DFT results

Calculations on an O atom (bonded to 3 In and 1 Zn; to 3 In without the defect; 3.46 Å from the defect) at an O vacancy (charge 0; the missing O was bonded to 2 In and 1 Ga; nearest metals Ga at 1.8 Å, In at 1.8 Å, In at 2.7 Å, Ga at 2.9 Å and Zn at 3.3 Å) in amorphous InGaZnO4 of low density (5.53 g/cm³) with LAK on r2SCAN geometries (remark: such values missed their lab check; a learned potential made the glass) yield a ¹⁷O C_Q of 1.66 MHz.